Computed values

Within DFT (r2SCAN), La6SnO12 (P-1, no. 2) (remark: has imaginary modes; may be too low, without LO-TO splitting) is found to have a phonon cutoff frequency of 561 cm^-1.
Within r2SCAN+rVV10, ScAsS3 (Pnma) (at 300 K) is found to have a cutoff frequency for 50% of the phonon heat transport of 61 cm^-1 and a cutoff frequency for 90% of the phonon heat transport of 154 cm^-1.
Within DFT (r2SCAN), SrAu2O4 (I41/a) (at 300 K) is found to have a lattice contribution to the thermal conductivity of 15 W/m-K, a lattice thermal conductivity κ_l in the absence of isotopic disorder of 15 W/m-K, a κ_L at 100 nm grain size of 7.9 W/m-K, a lattice thermal diffusivity α_L of 6.3 mm²/s, a C_V of 2.33 MJ/(m³ K) and a heat-capacity-weighted anharmonic phonon linewidth as a percentage of frequency of 0.93.
Within DFT (r2SCAN), SrAuO2 (C2/m, no. 12) (at T = 600 K) is found to have a κ_L ∥ a (within one 100 nm grain) of 3.4 W/m-K, a lattice thermal conductivity along the b axis within a single 100 nm grain of 1.8 W/m-K and a lattice contribution to the thermal conductivity along c within one grain of size 100 nm of 1.9 W/m-K.